Computed values

Ba2AgIn7 (#115), neutral In-site vacancy (site 4 of 5), 30-atom cell | SOGGA (remark: doubtful: a label or description may not fit the structure that was computed) | density of states within about 0.4 eV of the Fermi level: 0.445 states/eV per atom